First-principles data

[r²SCAN] S at the Σ5 (210)[001] symmetric tilt grain boundary in bcc Mo, substituting for Mo 0.6 Å from the boundary plane, one solute atom per 0.89 nm² (remark: this method missed its lab check; the solute relaxes over 1 Å off that site): solute binding energy relative to a substitutional site in bulk Mo, negative if bound = -2.65 eV
[r²SCAN] Cu at the coincidence interface of Mo(001) with TiN(001), substituting on the most compressed Mo site, one solute atom per 0.79 nm², matched at 8:9 surface cells, rotated by 45°, TiN strained by -0.7% and -0.7% (remark: not checked against measurements; an idealized interface, with no sites tried inside the TiN): solute binding energy relative to a substitutional site in bulk Mo, negative if bound = -0.70 eV